DFT results

Q: What does r²SCAN give for In2Ga3As2Sb3 (R3m, rhombohedral) (biaxial ε_∥ = +1.6%, (0001) plane)?
A: The energy difference ΔE with respect to the unstrained lattice is 5.056 meV per atom and the ⟨σ_∥⟩ (tension positive) is 1.767 GPa.

Task: estimate the EAM (force field) result for Ti3TaCo4Al4 (Pmm2) (-0.5% biaxial strain in the (001) plane) (remark: doubtful: it relaxed to a cell whose proportions differ from the given one's by over 8%).
Answer: energy difference ΔE with respect to the unstrained lattice 0.229 meV per atom and ⟨σ_∥⟩ (tension positive) -0.500 GPa

Q: What does SevenNet-0 (machine-learned potential) give for HfZr2PtAu2Al3 (Amm2, orthorhombic) (biaxial ε_∥ = -1.5%, (001) plane)?
A: The energy difference ΔE with respect to the unstrained lattice is 2.348 meV per atom and the ⟨σ_∥⟩ (tension positive) is -1.265 GPa.

Q: What does EAM (force field) give for Ti5MoFe6 (Immm) (+3.6% uniaxial strain along [100])?
A: The energy difference ΔE with respect to the unstrained lattice is 9.648 meV per atom and the uniaxial stress (tension positive) is 6.253 GPa.

Task: estimate the r²SCAN result for Pb2STe (R3m) (+1% biaxial strain in the (0001) plane, other dimensions held).
Answer: energy difference ΔE with respect to the unstrained lattice 1.989 meV per atom and ⟨σ_∥⟩ (tension positive) 1.065 GPa

Q: What does PET-OMat-S (machine-learned potential) give for Co5Al (P-62m) (+2% biaxial strain in the (0001) plane)?
A: The energy difference ΔE with respect to the unstrained lattice is 9.790 meV per atom and the ⟨σ_∥⟩ (tension positive) is 6.683 GPa.

Q: What does MACE-MPA-0+D3(BJ) (machine-learned potential) give for Zr4N2O5 (I4cm, tetragonal) (biaxial ε_∥ = +2%, (110) plane)?
A: The energy difference ΔE with respect to the unstrained lattice is 10.38 meV per atom and the ⟨σ_∥⟩ (tension positive) is 6.706 GPa.

Task: estimate the r²SCAN result for La4Pt2Pd2As3P (C2, monoclinic) (+2% biaxial (001) strain at constant perpendicular cell length) (remark: doubtful).
Answer: energy difference ΔE with respect to the unstrained lattice 15.16 meV per atom